Simulation summary

crystal; symmetry; system; functional; result
Hf3Cr2N5(001) surface; I4/mmm, #139; 10.9 Å thin film; r²SCAN; magnetic moment per atom 0.62 μ_B/atom
W2GeSi3(001) surface; P2_1/m, #11; 7.9 Å thin film; v2-sregTM; work function φ 4.86 eV